First-principles data

compound & case & theory & remark & result \\
\hline
methylated amorphous SiO$_{2}$ as a model for SiOCH, with 2.8 Si–CH$_{3}$ nm⁻² and 1.4 OH nm⁻² & reaction PH2(tBu) → C4H10P* + H* (by P-H scission, with the H going to the surface's O, opening one of the surface's Si-O bonds; PH2(tBu) = (tert-butyl)phosphine), 1.45 nm² supercell, gas pressure 10 Pa & transition-state theory on optB88-vdW//r²SCAN+rVV10 & r2SCAN+rVV10 missed its lab check on sticking probabilities; one patch of a glass that a learned potential made; the slab may have a lower form; with estimated vibrations & log10[k(250 °C)/s⁻¹] for the adsorbed precursor state reacting -17.7 \\
InGaZnO$_{4}$ (amorphous, quench rate = 270 K/ps) & O atom (neighbours Ga at 1.81 Å (which has 3 O), Zn at 2.00 Å (4 O), In at 2.07 Å (6 O); 2.91 Å from the defect) at interstitial H (charge -1; as H on metal; nearest metals Ga at 1.6 Å, Zn at 3.0 Å, In at 3.0 Å, Zn at 3.1 Å and Ga at 3.2 Å) & LAK on r²SCAN geometries & such values missed their lab check; a learned potential made the glass; usually not the lowest form at this charge; includes a lasting rearrangement of the glass & electric quadrupole coupling constant C_Q of the O-17 nucleus 4.85 MHz; quadrupolar asymmetry parameter η$_{Q}$ 0.44 \\